Calculated properties

Y4HfIr5 (space group P4/mmm)
functional: DFT (r2SCAN)
Y 4d orbital occupancy per atom: 2.1
normalized first moment of the occupied Y 4d projected density of states about EF: -2.85 eV
Hf 5d orbital occupancy per atom: 2.9
normalized first moment of the occupied Hf 5d projected density of states about EF: -3.70 eV
Ir 5d orbital occupancy per atom: 8.1
normalized first moment of the occupied Ir 5d projected density of states about EF: -2.72 eV